| crystal | symmetry | functional | density of states N(E) averaged over approximately E_F ± 0.4 eV [states/eV per atom] |
|---|---|---|---|
| La3Cu4Ga4 | I-43m, No. 217 | r²SCAN+rVV10 | 0.439 |